Simulation summary

formula & space group & system & method & remark & result \\
\hline
ZrCl2 adsorbed on Si-terminated ZrSi2(021) (axes c < a < b) & - & - & rev-vdW-DF2 & - & net Bader charge on the adsorbate 0.39 e; work function change on adsorption (one adsorbate per 0.92 nm²) 0.37 eV; highest harmonic wavenumber of the adsorbate 370 cm-1 \\
β-Si$_{3}$N$_{4}$ (0001) with surface densities of 6.0 nm⁻² for NH$_{2}$ and 6.0 nm⁻² for NH & - & O atom (bonded to C and Hf; accepting an H bond from N; one of 4 alike) of intact adsorbed Hf(OMe)4, at a coverage of 0.67/nm² & PBEsol ΔSCF on r2SCAN+rVV10 geometries & its lab check passed, but had no case like this & core-level O 1s binding energy (from the vacuum level of the adsorbate-free surface, calibrated to one measured line) 535.36 eV \\
gas-phase reaction LaEt3 → LaEt2 + Et & - & - & PBE0-D3(BJ) & not checked against measurements & bond dissociation enthalpy at 298 K 253.5 kJ/mol; reaction entropy at 298 K and 1 bar 189 J/(mol K) \\
gas-phase dissociative electron attachment e⁻ + Rh(Me-amd)(CO)2 → Rh(CO)2 + Me-amd⁻ & - & Me-amd: N,N'-dimethylacetamidinato & PBE0-D3(BJ)//ωB97X-D3(BJ) & not checked against measurements & thermochemical threshold energy at 0 K 2.17 eV \\
anatase TiO$_{2}$ co-doped with 1 Ga and 1 V on Ti sites per 8 formula units & - & lowest-energy config. found, stress = 0, SG P$\bar{4}$2m, ideal anatase axes, a ≤ b & LDA & the same calculation in PBEsol on the r2SCAN+rVV10 structure missed its lab check & optical permittivity along a 6.89; optical permittivity along b 6.89; optical permittivity along c 6.49 \\
bare Ge(100), with buckled dimers (p(2×2)) & - & recoil ejection of Ge from the surface, kick along the outward normal to the Ge atom, which has 4 Ge-Ge bonds to the surface and lies 1.62 Å below the highest atom, 1.28 nm² cell at 0 K, one trajectory after a recoil of 9.06 eV & r2SCAN molecular dynamics & - & rise of the Ge (at 10.46 fs) 0.50 Å; rise of the Ge (at 22.62 fs) 1.04 Å; rise of the Ge (at 36.17 fs) 1.56 Å; rise of the Ge (at 50.72 fs) 2.07 Å; rise of the Ge (at 66.25 fs) 2.57 Å; rise of the Ge (at 83.35 fs) 3.07 Å \\
rutile TiO2 with 1 In for Ti and 1 Sb for Ti in 8 formula units & - & lowest arrangement found, stress-free, space group Cm & PBEsol & not checked against measurements & lowest zone-center optical phonon (24-atom cell, no LO-TO splitting) 77 cm-1; highest zone-center optical phonon (24-atom cell, no LO-TO splitting) 788 cm-1 \\
underdense amorphous InGaZnO$_{4}$ of density 4.75 g/cm³ & - & O atom (bonded to 2 In and 1 Ga; 3.26 Å from the defect) at an O vacancy holding one H (charge -1; as H on metal; the missing O was bonded to 3 In; nearest metals In at 1.6 Å, In at 1.9 Å, In at 2.1 Å, Zn at 3.0 Å and Zn at 3.3 Å) & LAK on r2SCAN geometries & such values missed their lab check; a learned potential made the glass; it may ionize in a larger cell; metals trap two of the electrons, and in HSE06 such forms are almost never as stable as charge +1 & quadrupole coupling C_Q of ¹⁷O 2.67 MHz \\
pristine NiSi(010) in the Pnma setting with b as the smallest lattice parameter & - & S atom (bonded to 2 Si and Ni of the surface) of adsorbed atomic S, at a coverage of 0.89/nm² & r2SCAN ΔSCF on r2SCAN+rVV10 geometries & its lab check passed, but had no case like this; the thin slab distorts; the surface is metastable, as it has a lower form; a bond of the surface opens & core-level S 2p3/2 binding energy (from the Fermi level, calibrated to one measured line) 161.76 eV \\
the gas-phase dissociation ScCl3(PH3) → ScCl3 + PH3 & - & - & PBE0-D3(BJ)//ωB97X-D3(BJ) & not checked against measurements & bond dissociation energy at 0 K 0.94 eV \\
CH$_{2}$C(ads) on Mo$_{3}$Si(110) with Si termination & - & - & RPBE//rev-vdW-DF2 & the same calculation in rev-vdW-DF2 missed its lab check & formation energy (against CH4(g) and H2(g)) 2.82 eV \\
pyridine adsorbed on bare TiN(111), ending in Ti & - & adsorbed without dissociation, 1.08/nm² & vdW-DF2 & the same calculation in r2SCAN+rVV10 missed its lab check & adsorption energy (negative if bound) -2.86 eV \\
the gas-phase reaction BH3 + HF → BH2F + H2 & - & - & PBE0-D3(BJ) & - & reaction enthalpy at 298 K -132.5 kJ/mol; reaction entropy at 298 K and 1 bar -9 J/(mol K) \\
the reaction Ru(chd)(CO)3* → Ru(CO)3* + chd* on Ru(10-11) & - & chd: 1,3-cyclohexadiene & harmonic transition-state theory on rev-vdW-DF2 & this method missed its lab check on barriers; the saddle has no imaginary mode on a rigid slab; the barrier may be too low, as DFT didn't follow the whole path; an earlier saddle may be higher & log10 of the forward rate constant in s⁻¹ (200 °C) 9.7; log10 of the forward rate constant in s⁻¹ (300 °C) 10.2; log10 of the forward rate constant in s⁻¹ (400 °C) 10.6; log10 of the reaction probability per collision from the gas (300 °C) 0.0 \\
hexagonal aluminium nitride & P6$_{3}$mc & hexagonal wurtzite, (0001)[1$\bar{1}$00] shear superimposed on a constant hydrostatic tensile preload of 2 GPa, other stresses relaxed, stress and strain zeroed after preloading & r2SCAN & - & strain normal to the plane (at 1.4% shear strain) 0.0 %; strain normal to the plane (at 3.5% shear strain) 0.1 %; strain normal to the plane (at 7% shear strain) 0.3 %; strain normal to the plane (at 10.5% shear strain) 0.6 %; strain normal to the plane (at 14% shear strain) 0.9 %; strain normal to the plane (at 17.5% shear strain) 1.2 % \\
Ge-doped InAs (F-43m, 6.6×10²⁰ cm⁻³, 3.7% of As sites substituted) & - & without spin-orbit coupling, r2SCAN+rVV10 cell size and shape kept as before doping, periodically spaced neutral dopants & r2SCAN & not checked against measurements & Fermi level below the valence band edge 0.200 eV; Fermi level below the conduction band edge 0.273 eV \\
unmodified cobalt (0001) & - & ordered monolayer of the thiol C2H6S (R-SH → RS* + ½ H2, R = ethyl), areal density 3.81 nm⁻², 1-molecule supercell & r2SCAN+rVV10 on rev-vdW-DF2 geometries & this kind of calculation missed its lab check; such changes were mostly too negative & change in work function on coating -2.02 eV \\
clean monoclinic ZrO$_{2}$($\bar{1}$11) slab & - & surface Zr atom (bonded to 6 O, and to O of the adsorbate; 1.3 Å below the adsorbate-free surface's top heavy atom) beside intact adsorbed EtOH, at a coverage of 0.75/nm² & HSE06 ΔSCF on r2SCAN+rVV10 geometries & its lab check passed, but had no case like this; its calibration, in a metal, may not carry over; less sure for a transition metal in a compound & core-level Zr 3d5/2 binding energy (from the vacuum level of the adsorbate-free surface, calibrated to one measured line) 186.83 eV \\
an interstitial H2 molecule in amorphous In-Ga oxide (In:Ga = 1:5) & - & mean over sites beside voids & HISS & a learned potential made the glass; not checked against measurements & lowest single-hop barrier (charge 0, H2 moves to another place) 0.97 eV; lowest single-hop barrier (charge 0, from H2 to one H on metal and a hydroxyl) 0.98 eV \\
cubic yttrium sesquioxide & Ia$\bar{3}$ & pair made of substitutional N on the O site and substitutional F on the O site, lowest-energy configuration for each charge state & r2SCAN & not checked against measurements & relaxation volume (charge 0) 3.8 Å³; slope of the formation energy with tensile biaxial strain in the (001) plane (charge 0, minimum over orientations) -38 meV/%; slope of the formation energy with tensile biaxial strain in the (001) plane (charge 0, maximum over orientations) -32 meV/%; slope of the formation energy with tensile strain under uniaxial stress along [110] (charge 0, minimum over orientations) -31 meV/%; slope of the formation energy with tensile strain under uniaxial stress along [110] (charge 0, maximum over orientations) 1 meV/% \\
gas-phase ion-pair formation e⁻ + BEt → B⁻ + C2H5⁺ + e⁻ & - & - & PBE0-D3(BJ)//ωB97X-D3(BJ) & not checked against measurements & thermochemical threshold energy at 0 K 11.38 eV \\
polar orthorhombic (Pca21) Hf0.5Zr0.5O2 with Y on 6.25% of the cation sites and compensating vacancies on 1.56% of the O sites & - & clamped to the polar phase's (001) plane at -3% biaxial strain, in its own lowest orientation, one quasi-random Hf15Zr15Y2O63 cell & HSE06 on r2SCAN+rVV10 geometries & not checked against measurements & highest filled level relative to the polar Pca21 film's (aligned at the anions) -0.16 eV; lowest empty level relative to the polar Pca21 film's (aligned at the anions) -0.09 eV \\
step c-[CH(SiCl$_{2}$)CHCHCHCH](ad) → c-[CH(SiCl)CHCHCHCH](ad) + Cl(ad) on the Si-terminated (112) facet of tetragonal-phase MoSi$_{2}$ & - & - & harmonic transition-state theory on r2SCAN+rVV10//rev-vdW-DF2 & the same calculation in rev-vdW-DF2 missed its lab check on barriers; the surface itself rearranges & log10 of the forward rate constant in s⁻¹ (200 °C) 3.0; log10 of the forward rate constant in s⁻¹ (300 °C) 4.7; log10 of the forward rate constant in s⁻¹ (400 °C) 5.9; log10 of the backward rate constant in s⁻¹ (300 °C, per site at unit coverages) 3.9 \\
the aqueous cleavage of the Si-N bond of SiF3-NHSiH3 (a cluster model of silicon nitride) by water (helped by ethylenediamine) & - & 3 further explicit waters, etchant at 1 mol/L, associative path & ωB97M-V/C-PCM//B3LYP-D4 & this method missed its lab check; in ωB97M-V/SMD it lies below a neighboring minimum, so is no barrier from that side & Gibbs energy of the fourth transition state relative to the separated reactants (H transfer, 25 °C) -15.8 kJ/mol; Gibbs energy of the fifth transition state relative to the separated reactants (Si-N breaks, 25 °C) -12.5 kJ/mol \\
amorphous In-Ga-Zn-O (In:Ga:Zn = 2:1:1) & - & In atom (neighbours O at 2.08, 2.09, 2.12, 2.17 and 2.22 Å; nearest metal Zn at 3.02 Å; 2.47 Å from the defect) at an O vacancy (charge +2; the missing O was bonded to 2 In and 2 Ga; nearest metals In at 2.2 Å, In at 2.5 Å, Ga at 2.5 Å, Ga at 2.6 Å and In at 3.0 Å) & r2SCAN & such values missed their lab check, which had only other elements; a learned potential made the glass; includes a lasting rearrangement of the glass & quadrupole coupling C_Q of ¹¹⁵In -165 MHz; field-gradient asymmetry η 0.15 \\
monoclinic hafnium(IV) oxide & P2$_{1}$/c & substitutional Re on the Hf site, spin magnetic moments of 0 and 1 μB in charge states -3 and -4, respectively, metastable in charge state -3 & HSE06 & one charge is never the lowest (negative U); a lower electronic state was found; the host also self-traps holes; such values missed their lab check & emission width at 0 K (hole capture at charge -4) 0.49 eV \\
the gas-phase reaction Mo(NMe2)6 + H2O → Mo(NMe2)5(OH) + HNMe2 & - & - & r2SCAN-D4//PBE0-D3(BJ) & not checked against measurements; the barrier from the reactants' complex may be much higher & activation enthalpy at 298 K (one step, from separated reactants) 169.4 kJ/mol \\
first transition state in the aqueous cleavage of the Si-O bond of SiH3-OSiH3 (a cluster model of hydrogen silsesquioxane) by water & - & 3 further explicit waters, in pure water, associative path; at this point: Si-O forms and 2 H transfers & ωB97M-V/SMD//B3LYP-D4 & - & Si-O Wiberg bond order (bond to the leaving group) 0.45; intrinsic atomic orbital charge on the central Si 1.00 e; intrinsic atomic orbital charge on the leaving O -1.03 e; Si-O Wiberg bond order (forming bond) 0.48 \\
splitting of Ge(SiH$_{3}$)(OH)$_{2}$-SiH$_{3}$ (model cluster for SiGe) at its Ge–Si bond by aqueous HF with two etchant molecules taking part & - & microsolvated by 3 additional H2O, c(preassociated etchant) = 1 mol/L, competing associative path, not the lowest path found & PBE0-D3(BJ)/SMD//B3LYP-D4 & this method missed its lab check; ωB97M-V's barriers for Ge and SiGe are far above those from measured etch rates & Gibbs energy barrier at 25 °C (largest rise from the reactants or any minimum reached first) 147.7 kJ/mol \\
CH$_{3}$C(N)NC(CH$_{2}$)O(a) → CH$_{3}$C(N)NC(CH)O(a) + H(a) on the Cu(111) facet & - & - & harmonic transition-state theory on rev-vdW-DF2 & this method missed its lab check on barriers & log10 of the forward rate constant in s⁻¹ (200 °C) 0.5; log10 of the forward rate constant in s⁻¹ (300 °C) 2.7; log10 of the forward rate constant in s⁻¹ (400 °C) 4.3; log10 of the backward rate constant in s⁻¹ (300 °C, per site at unit coverages) 8.4 \\
monoclinic hafnium zirconate & Pc & pair made of substitutional C on the O site and substitutional Al on the Zr site, ordered alloy, lowest-energy configuration for each charge state & HSE06 & the supercell may bias an open shell's anisotropy; not checked against measurements & slope of the formation energy with tensile biaxial strain in the (001) plane (charge 0) 5 meV/%; slope of the formation energy with tensile strain under uniaxial stress along [100] (charge 0) 30 meV/% \\
acac ligand loss from Al(acac)Cl* to form AlCl* + acac* on the Al/Sc-terminated (111) surface of Al$_{3}$Sc & - & acac: acetylacetonate & RPBE//rev-vdW-DF2 & DFT didn't follow the whole path & activation barrier from the adsorbed reactant 1.23 eV \\